Computed values

When rhombohedral germanium monotelluride is calculated with r2SCAN, the mean electron mass is 0.19 electron masses.